Calculated properties

PBE gives Ti2AlN3 (C2/m) a volume of 9 Å³ per atom. LDA gives SnMoS4 (P-6m2) a volume of 19 Å³ per atom.